DFT results

the reaction Ni(Cp)* → Ni(cyclo[CCHCHCHCH])* + H* on Ni(111) by rev-vdW-DF2 (remark: this method missed its lab check; the barrier may be too low, as DFT didn't follow the whole path) → activation barrier relative to the adsorbed reactant 0.58 eV
tetragonal SnO, point defect B_i by DD-RSH-CAM + a hydrogenic model with r2SCAN's band mass (remark: an unsure finite-size correction; a lower state may be missing; the host's gap may be too wide; this method missed its lab check) → transition level ε(+1/0) measured from the VBM 0.49 eV, transition level ε(+1/0) measured down from the CBM 0.01 eV
regular Si–Si pair bond in the near-interface region of SiO2 on Si(001), 0.2 Å into the amorphous SiO2 from interface 2, total charge 0, reaction: Si-Si + H2 → Si-H + H-Si by r2SCAN (remark: one path at one site in one model; a route with other bond changes is lower; not checked against measurements) → ETS − EIS 2.37 eV, energy of the transition state relative to the final state 2.10 eV
Mg interstitial in a-TaC, relaxed from the largest voids, mean over sites by RPBE on r2SCAN geometries (remark: not checked against measurements; a learned potential made the glass; the glass settled further at some sites) → heat of solution relative to bulk Mg -0.49 eV
an O vacancy with added 2 H near the interface of amorphous Al2O3 on amorphous InGaZnO4, 2.0 Å into the amorphous Al2O3 from interface 1 by r2SCAN (remark: one site in one model; a lower structure may be missing; the passivant doesn't stay bonded at the defect; includes a wider rearrangement of the stack; an unsure charge correction; its depth differs with its charge; not checked against measurements) → E_bind(2 H) referenced to free atoms, positive for binding, at EF = EV of a-InGaZnO4 8.45 eV, Eb relative to 2 free H atoms (positive if bound), EF at midgap of a-InGaZnO4 6.94 eV, E_bind(2 H) referenced to free atoms, positive for binding, at EF = EC of a-InGaZnO4 5.43 eV
regular Ga–O bond near the interface between amorphous InGaZn4O7 and amorphous Al2O3 on top of it, 0.3 Å into the amorphous InGaZn4O7 from interface 1, total charge 0, reaction: Ga-O + H2 → Ga-H + H-O by r2SCAN (remark: one path at one site in one model; an end point may not be fully relaxed; not checked against measurements) → IS energy referenced to the separated reactants, neutral site and gas-phase H2 1.11 eV, energy of the transition state with respect to the neutral site plus free H2 2.09 eV
gas-phase dissociative electron attachment e⁻ + ZnHMe → ZnH⁻ + CH3 by B2GP-PLYP-D3(BJ)//ωB97X-D3(BJ) (remark: not checked against measurements) → Eth (thermochemical, 0 K) 2.35 eV
Cl substituting for Si at the coincidence interface of tetragonal MoSi2(110) with Ti-terminated TiN(111), most stable site, one solute atom per 0.71 nm², matched at 4:9 surface cells, rotated by 0.1°, TiN strained by 0.9% and 0.6% by r2SCAN (remark: an idealized interface, with no sites tried inside the TiN) → r_min(Cl–Ti) measured from the solute 2.29 Å, r_min(Cl–Mo) measured from the solute 2.49 Å, r_min(Cl–Si) measured from the solute 2.67 Å, Q_Bader(Cl solute) -0.81 e, on-site moment of the Cl solute by Hirshfeld population analysis 0.00 Bohr magnetons, Voronoi cell volume of the Cl solute 14.4 Å³
Li atom at an interstitial site inside a suspended 2H-MoTe2 monolayer by r2SCAN+rVV10 (remark: such values missed their lab check) → transition level ε(−1/−2) measured from the VBM 1.65 eV, transition level ε(−1/−2) measured down from the CBM -0.48 eV, ε(-1/-2) vs. vacuum -3.42 eV
RuAl [#221], [001] step on the (110) surface, unreconstructed, one layer high, from the vicinal (210) surface with terraces 6.3 Å wide, lowest-energy edge termination in PBEsol at midway chemical potentials, whose least coordinated atom is Al with 8 neighbours, with 0.5 more Al atoms per period than the crystal and its terraces would have, for the Al atom with 11 neighbours within 3.09 Å by PBEsol → displacement Δz from the ideal bulk site along the outward normal of the vicinal surface -0.02 Å, mean signed deviation of bond lengths from their bulk values -0.4 %
clean AlN(10-10), ordered monolayer of the thiol C8H18S (R-SH → RS* + H*, R = octyl, H* on a surface anion) by BEEF-vdW on rev-vdW-DF2 geometries (remark: this kind of calculation missed its lab check) → surface coverage that minimizes the energy per molecule (out of 2.59, 3.24 and 4.32) 3.24 molecules/nm²
polar orthorhombic (Pca21) Hf0.5Zr0.5O2 with Mg on 6.25% of the cation sites and compensating vacancies on 3.12% of the O sites, (111) film at 0% biaxial strain, one quasi-random Hf15Zr15Mg2O62 cell by r2SCAN (remark: not checked against measurements) → calculated electronic band gap (counting any defect levels) 4.29 eV
distorted cubic TaN(100) without adsorbates, surface N atom (bonded to 4 Ta, and to C of the adsorbate; 0.3 Å above the adsorbate-free surface's top heavy atom) beside intact adsorbed HCOOH, coverage 0.65 per nm² by PBEsol ΔSCF on r2SCAN+rVV10 geometries (remark: its lab check passed, but had no case like this; the thin slab distorts; the surface is metastable, as it has a lower form; the slab is probably too thin, so it may be 0.4 eV off; at best metastable, as a reacted form is lower) → N 1s BE (vs. EF, one-point calibration to experiment) 398.53 eV, binding energy offset of the nitrogen 1s photoemission peak from the substrate's own peak -0.10 eV
RhSi [Pnma], (101) surface, outer planes as cut: Rh2/Rh2/Si/Si at depths of 0.0/1.7/1.9/2.4 Å, axes: 5.6 × 3.1 × 6.4 Å by rev-vdW-DF2 (remark: not checked against measurements) → WF 4.62 eV
ordinary near-interface As–As bond in Al2O3/In0.5Ga0.5As(001) (As-terminated substrate), 1.2 Å into the In0.5Ga0.5As from interface 1, the upper As-terminated (001) face of In0.5Ga0.5As against Al2O3, total charge 0, reaction: among the atoms of As-As + H2O, a step that breaks As-Al and O-H and forms As-H by r2SCAN (remark: one path at one site in one model; a more direct path may be much lower; only H's modes are counted; not checked against measurements) → ZPE correction to the forward barrier (H) -0.179 eV, ΔZPE of the forward barrier for D -0.127 eV, zero-point shift of the backward barrier, protium -0.073 eV, zero-point energy correction to the reverse barrier for deuterium -0.051 eV, zero-point energy contribution to ΔE of reaction, with hydrogen -0.107 eV, zero-point vibrational energy (ZPVE) correction to the energy of reaction, deuterium case -0.076 eV
GeMe4 adsorbed on bare Cu(111), coverage 1.14 per nm², intact by r2SCAN+rVV10 → deformation energy of the surface 0.00 eV, E(adsorbate in adsorbed geometry) − E(relaxed free adsorbate) 0.01 eV, interaction energy of the deformed adsorbate and surface -0.47 eV, change in nonlocal dispersion energy on adsorption -0.37 eV
polar dissociation of an isolated ZnCl(NSi2H6) molecule to Zn(NSi2H6)⁺ and Cl⁻ by electron impact by B2GP-PLYP-D3(BJ)//ωB97X-D3(BJ) (remark: not checked against measurements) → Eth (thermochemical, 0 K) 9.06 eV
gaseous NO, name: nitric oxide by ωB97M-V//ωB97X-D3(BJ) → energy change of the cation on relaxation from the neutral geometry -0.54 eV
anatase-type TiO2 containing 2 oxygen vacancies and 2 Ti-site Zn for every 8 formula units, lowest arrangement found, stress-free, space group P21, the ideal anatase cell's axes a ≤ b by LDA (remark: not checked against measurements; the anatase cell is probably only metastable; the anatase cell is partly reconstructed; an anion lies between two sites, so this means little; includes local shifts around the defects) → average Ti polar off-centering along a 0.000 Å, average Ti polar off-centering along b 0.000 Å, mean Ti polar displacement along the c axis 0.044 Å, formal-charge ionic polarization 12.7 μC/cm2
the first intermediate in the aqueous cleavage of the Si-N bond of Si(CH3)(NH2)2-NHSiH3 (a cluster model of SiCN) by H3PO4, 3 further explicit waters, etchant at 1 mol/L, associative path; at this point: adduct by ωB97M-V/SMD//B3LYP-D4 → Si-N Wiberg bond order (bond to the leaving group) 0.78, charge of the central Si in Knizia's intrinsic atomic orbital scheme 1.65 e, IAO charge q(N) of the leaving atom -1.17 e, new-bond Si–O Wiberg index 0.46
Ni-site Mo in amorphous Ni50Ta50, mean over sites by PBEsol on r2SCAN geometries (remark: not checked against measurements; a learned potential made the glass; only 1 site gave a value; sites were chosen for an easy hop of the host's atom) → barrier to jump into a neighbouring Ni vacancy 2.29 eV
gas-phase dissociative ionization e⁻ + BMe(OtBu) → BMe⁺ + OtBu + 2 e⁻ by ωB97M-V//ωB97X-D3(BJ) (remark: not checked against measurements) → Eth (thermochemical, 0 K) 13.41 eV
ordered Hf0.5Zr0.5O2 [#7], v_O–v_Hf, polar orthorhombic phase, Hf and Zr in alternate (001) planes, charge -1, spin 1/2, on the O site with 2 Hf and 1 Zr at a mean 2.11 Å, about C1 symmetry, nucleus: O with 2 Hf at 2.06 to 2.13 Å, 1 O at 2.22 Å and 1 Zr at 2.23 Å, 2.22 Å from the atom with the most spin by HSE06 (remark: this charge is never the stable one) → site-projected net spin of p character (PAW sphere) 0.251 electrons
isolated Zn⁰–Rh⁰ atom pair, lowest electronic state found, spin-unrestricted by scalar-relativistic r2SCAN (remark: spin-contaminated, so the true ground state's may differ) → N↑ − N↓ at 2.2 Å separation 1
Si–N bond-breaking step in wet etching of silicon nitride by aqueous HF in the presence of H3O⁺ (SiF-NH at one corner of a Si4(NH)6 cage cluster, H at the others), 3 further explicit waters, etchant at 1 mol/L, its parts already together, associative path by B3LYP-D4/C-PCM (remark: this method missed its lab check; ωB97M-V's Si-N barriers are far below those from measured etch rates) → free-energy increase ΔG at 25 °C between the two states identified by ωB97M-V as setting the barrier 18.4 kJ mol⁻¹
isolated Ru⁰–Sb⁰ atom pair, lowest electronic state found by scalar-relativistic r2SCAN → energy gap between the two lowest electronic configurations found at 0.35 Å 0.68 eV, energy gap between the two lowest electronic configurations found at 0.4 Å 0.25 eV, energy gap between the two lowest electronic configurations found at 0.45 Å 0.56 eV, energy gap between the two lowest electronic configurations found at 0.5 Å 0.35 eV, energy gap between the two lowest electronic configurations found at 0.6 Å 0.41 eV, energy gap between the two lowest electronic configurations found at 0.7 Å 0.26 eV
otherwise H-covered Si(001)-2×1, band of the rock of BH2 bonded to Ge and Si (one mode per cell) at the reacting site after the step BH3(g) → BH2* + H* (at the two atoms of one dimer (bare Si and bare Ge)), 2.4 nm² cell by PBEsol (remark: not checked against measurements; the product may have lower forms; rough, from few k-points) → integrated IR absorption intensity per cell, summed over both in-plane polarisations 12 km/mol
the gas-phase ion-pair formation e⁻ + WOCl4(SMe2) → WOCl3(SMe2)⁺ + Cl⁻ + e⁻ by B2GP-PLYP-D3(BJ)//ωB97X-D3(BJ) (remark: not checked against measurements) → Eth (thermochemical, 0 K) 6.48 eV
amorphous HfO2 with 6.7 OH per nm², reaction O-H* + Hf(NMe2)4 → O-Hf(NMe2)3* + HNMe2 (Hf(NMe2)4 = tetrakis(dimethylamido)hafnium) at a full inhibitor layer of hexamethyldisilazane (bound by SiMe3(NHSiMe3) + H* → SiC3H9* + SiC3H11N; 2.5 per nm²), 1.19 nm² cell, gas at 10 Pa by transition-state theory on optB88-vdW//r2SCAN+rVV10 (remark: not checked against measurements; one patch of a glass that a learned potential made; the top may be a constrained point on the way into the layer; with estimated vibrations) → Arrhenius activation energy Ea with the adsorbed state as initial state, T = 250 °C 1.39 eV, log k (base 10, k in s⁻¹) for the surface reaction from the adsorbed state at 250 °C -3.6, log10 of the reactive uptake coefficient at 250 °C -13.4
gas-phase dissociation TiF3(NMe2)⁺ → TiF2(NMe2)⁺ + F by ωB97M-V//ωB97X-D3(BJ) (remark: not checked against measurements) → 0 K dissociation energy 4.52 eV
SiHCl3 adsorbed on bare bixbyite Y2O3(111), coverage 0.52 per nm², intact by r2SCAN+rVV10 (remark: at best metastable, as a reacted form is lower in r2SCAN+rVV10) → net QTAIM charge of the adsorbate -0.03 e, change in vacuum level on adsorption 0.68 eV
the gas-phase dissociative electron attachment e⁻ + Ru(CO)4 → Ru(CO)3⁻ + CO by B2GP-PLYP-D3(BJ)//ωB97X-D3(BJ) (remark: not checked against measurements) → Eth (thermochemical, 0 K) -0.17 eV